Crystal	Symmetry	System	Functional	Volume [Å³ per atom]
In₂₃C₄₀F₃₇	P1, #1	NSP calculation	r²SCAN+rVV10	14.5
MnFe₃	Fm3̄m, #225	-	r²SCAN	12.5
ScW2N5	R32	-	r²SCAN	16.2
SrPbHf₂O₆	R3, #146	-	r²SCAN	13.9